Calculated properties

| Crystal | Symmetry | Case | Method | Remark | Isotropic ¹⁷⁷Hf hyperfine coupling a [MHz] | Axial ¹⁷⁷Hf hyperfine coupling b (A∥ = a + 2b) [MHz] |
|---|---|---|---|---|---|---|
| monoclinic HfO2 | P21/c | Lu on Hf's site next to W on Hf's site, charge 0, spin 1/2, about C1 symmetry, nucleus: Hf with 7 O at 2.04 to 2.32 Å, 3.41 Å from the atom with the most spin | PBEsol on HSE06 geometries | hardly checked against measurements for such a metal; the isotropic part lacks core polarization | 6.67 | 0.93 |